Calculated properties

NaYGaSbO₆ (space group Pc) was studied in r2SCAN+rVV10, where its bulk modulus B_0 equals 177 GPa.
NaCl-type ThN was studied in GGA-PBEsol, where its calculated energy gap equals 0.00 eV.
orthorhombic BiSbSe3 (space group Pnma) was studied in r2SCAN+D4, where its weighted surface energy γ̄ (Wulff shape) equals 0.29 J m⁻², its percentage of total facet area from the dominant form in the equilibrium morphology equals 33 %, its flatness of the Wulff construction equals 1.72, its elongation of the Wulff shape equals 1.13, its sphericity Ψ of the equilibrium particle shape equals 0.85 and its E_f of a 5 nm nanoparticle equals -0.284 eV per atom.
NaMgZnBeScSe5 (space group Pm) was studied in HSEsol, where its volume equals 21.0 Å3/atom.
The (101) surface of TlSc3O5 (space group Pnma) was studied in r2SCAN meta-GGA, where its surface energy σ equals 0.89 J m⁻².
HgCd₃₅Te₂₈Se₈ (space group P4̄m2) was studied in r2SCAN+rVV10, where its volume equals 33.0 Å3/atom.
Sc2SiS (space group Cmcm) was studied in r2SCAN meta-GGA, where its modulus of rigidity (G) equals 71 GPa and its E-modulus equals 173 GPa.
a H₃P₇O₉(0 0 1) slab (space group P1) was studied in r2SCAN meta-GGA, where its surface energy σ equals 0.01 J m⁻².
the magnesium zinc aluminum oxide MgZnAl₂O₅ (space group P3m1) was studied in r2SCAN meta-GGA, where its volume equals 9.5 Å3/atom.
A (1 1 1) slab of Zn-Al compound ZnAl₃ (space group Pm3̄m) was studied in r2SCAN meta-GGA, where its electron work function equals 4.00 eV.
Within r2SCAN meta-GGA, pyrochlore Ca₂Sb₂O₇ is found to have an enthalpy of formation of -2.33 eV per atom.
the magnesium gallium selenide MgGa₂Se₄ (space group P2/m) was studied in r2SCAN+rVV10, where its net magnetization equals 0.00 μ_B/atom.